Computed values

Crystal, Space group, System, Theory, Remark, Result
umangite (Cu3Se2), -, "chlorine substituting for selenium (ClSe), Cl doping level: 12.5%", DFT (LDA), -, density of electronic states g(E) within roughly 0.4 eV on either side of the Fermi level 0.493 states/eV per atom
TiZr3SSe7, P3m1, "neutral vacant selenium site (VSe) (site 3 of 7), cell size N_atoms = 36", PBE+D3(BJ), -, density of electronic states g(E) within roughly 0.4 eV on either side of the Fermi level 0.316 states/eV per atom
scandium gold germanide (ScAuGe), P63mc, -, DFT-PBEsol, "doubtful: the average over energy may be far from the value at the Fermi level itself, and can even change the other way", density of electronic states g(E) within roughly 0.4 eV on either side of the Fermi level 0.348 states/eV per atom
YNi2Ge2, I4/mmm, -, DFT-r2SCAN, -, density of electronic states g(E) within roughly 0.4 eV on either side of the Fermi level 0.622 states/eV per atom
HfSiTe, P4/nmm, "neutral vacant hafnium site (VHf), cell size N_atoms = 24", DFT (LDA), -, density of electronic states g(E) within roughly 0.4 eV on either side of the Fermi level 0.392 states/eV per atom
LiCrRu2, Fm-3m, "Ir substituting for Ru, 1 in 16", WC, -, density of electronic states g(E) within roughly 0.4 eV on either side of the Fermi level 0.767 states/eV per atom
SnGeSi4, Cm, -, DFT-r2SCAN, -, density of electronic states g(E) within roughly 0.4 eV on either side of the Fermi level 0.029 states/eV per atom
potassium copper sulfide (KCu4S3), P4/mmm, "neutral hydrogen interstitial (H_i), cell size N_atoms = 32", WC, -, density of electronic states g(E) within roughly 0.4 eV on either side of the Fermi level 0.389 states/eV per atom
hafnium iridium platinum silicide (Hf2IrPtSi2), Pmc21, "gold substituting for platinum (AuPt), 1 in every 4 substituted", revTPSS, -, density of electronic states g(E) within roughly 0.4 eV on either side of the Fermi level 0.419 states/eV per atom
niobium tungsten selenide (NbWSe4), P-6m2, "arsenic substituting for selenium (AsSe) (next to 3 W), 1 in every 16 substituted", DFT-r2SCAN, -, density of electronic states g(E) within roughly 0.4 eV on either side of the Fermi level 0.508 states/eV per atom
Cr3Si-type Nb3Pt, -, "neutral vacant platinum site (VPt), cell size N_atoms = 32", DFT-PBEsol, -, density of electronic states g(E) within roughly 0.4 eV on either side of the Fermi level 1.083 states/eV per atom
RhPt, R-3m, -, DFT-r2SCAN, -, density of electronic states g(E) within roughly 0.4 eV on either side of the Fermi level 1.512 states/eV per atom
tungsten iridium oxide (WIrO4), P-421m, "niobium substituting for tungsten (NbW), Nb doping level: 12.5%", DFT-PBEsol, -, density of electronic states g(E) within roughly 0.4 eV on either side of the Fermi level 0.431 states/eV per atom
W3MoS4Te4, Pm, -, r2SCAN+rVV10, -, density of electronic states g(E) within roughly 0.4 eV on either side of the Fermi level 0.275 states/eV per atom
Si5C, C2/m, -, DFT-PBE, -, density of electronic states g(E) within roughly 0.4 eV on either side of the Fermi level 0.106 states/eV per atom
hafnium tantalum carbide (Hf3Ta5C5), Cm, -, DFT-r2SCAN, -, density of electronic states g(E) within roughly 0.4 eV on either side of the Fermi level 0.375 states/eV per atom
NbWMo2Ge4Si4, P1, -, DFT-PBE, -, density of electronic states g(E) within roughly 0.4 eV on either side of the Fermi level 0.276 states/eV per atom; enthalpy of mixing ΔH_mix from the Cm end members WMoGe2Si2 and NbMoGe2Si2 -1.359 meV atom⁻¹
tantalum tin selenide (TaSnSe4), P-3m1, "neutral copper interstitial (Cu_i), cell size N_atoms = 24", PBE+D3(BJ), -, density of electronic states g(E) within roughly 0.4 eV on either side of the Fermi level 0.376 states/eV per atom; total magnetic moment per cell 0.002 μ_B; maximum site-projected spin moment 0.000 μ_B
CoNi3Si8, Cmmm, "neutral Ni vacancy (site 1 of 2), 24-atom cell", DFT-PBE, -, density of electronic states g(E) within roughly 0.4 eV on either side of the Fermi level 0.296 states/eV per atom
NbWS3Se, P3m1, "As substituting for S (site 3 of 3), 16.7% As", DFT-r2SCAN, doubtful, density of electronic states g(E) within roughly 0.4 eV on either side of the Fermi level 0.561 states/eV per atom
tantalum niobium ruthenium carbide (Ta3Nb3Ru2C4), P-3m1, "germanium substituting for ruthenium (GeRu), Ge doping level: 25%", DFT-PBE, -, density of electronic states g(E) within roughly 0.4 eV on either side of the Fermi level 0.531 states/eV per atom
niobium tungsten molybdenum sulfide (Nb2WMoS8), P3m1, "tantalum substituting for niobium (TaNb) (site 1 of 2), Ta doping level: 16.7%", PBE+D3(BJ), doubtful, density of electronic states g(E) within roughly 0.4 eV on either side of the Fermi level 0.346 states/eV per atom
Chevrel-phase Mo6InSe8, R-3, -, WC, -, density of electronic states g(E) within roughly 0.4 eV on either side of the Fermi level 0.542 states/eV per atom
ordered Sn0.125Si0.375Ge0.5, R3m, "neutral vacant germanium site (VGe) (site 4 of 4), cell size N_atoms = 32", GFN1-xTB (tight binding), -, density of electronic states g(E) within roughly 0.4 eV on either side of the Fermi level 0.248 states/eV per atom